Calculated properties

crystal	space group	system	theory	result
Ho3Pt2	P4/mbm	(301) slab	r²SCAN	surface energy γ 1.27 J m-2
ZrNbNi6	Pmm2	-	GGA-PBEsol	magnetic moment 0.00 μ_B/atom